| Formula | Symmetry | Case | Theory | Longest B–neighbour distance in the first coordination sphere [Å] | (001) out-of-plane strain [%] |
|---|---|---|---|---|---|
| orthorhombic AlBN2 | Pmc2_1, no. 26 | under biaxial strain of -0.5% in the (001) plane | r2SCAN meta-GGA | 1.677 | 0.260 |